Ca₂Tl₂Se₃ (space group #166) / DFT-PBE / net magnetization 0.00 Bohr magnetons per atom
CsBe₂BO₃F₂ (space group #155) / DFT-r2SCAN / net magnetization 0.00 Bohr magnetons per atom
Cr₂SiO₅ (space group #141) / DFT-r2SCAN / net magnetization 0.00 Bohr magnetons per atom
CuNa₂KO₂ (space group #107) / r2SCAN+rVV10 / net magnetization 0.00 Bohr magnetons per atom
ZnFeRuO4 (space group Imma) / r2SCAN+U / net magnetization 0.86 Bohr magnetons per atom
Li6Rh2ZnGe (space group Amm2) / DFT-PBE / net magnetization 0.00 Bohr magnetons per atom
Al₂Ca₃Ge₃ (space group #63) / DFT (LDA) / net magnetization 0.00 Bohr magnetons per atom
Li3SbS4 (space group I-42m) / r2SCAN+rVV10 / net magnetization 0.00 Bohr magnetons per atom